DFT results

crystal & case & functional & remark & ¹⁷O quadrupolar coupling constant C_Q [MHz] & electric field gradient asymmetry parameter \\
\hline
glassy InGaZnO$_4$ & O atom (bonded to 2 In, 1 Ga and 1 Zn; 2.76 Å from the defect) at an O vacancy holding two H (charge 0; as two H on metals; the missing O was bonded to 2 Ga and 1 Zn; nearest metals Ga at 1.9 Å, Zn at 2.1 Å, Ga at 2.5 Å, Ga at 3.1 Å and Zn at 3.4 Å) & r2SCAN & such values missed their lab check; a learned potential made the glass & 2.09 & 0.71 \\